1. RuAl12 in Im-3, (001) surface, 7.5 Å film: DFT (PBEsol) specific surface energy 1.23 J/m^2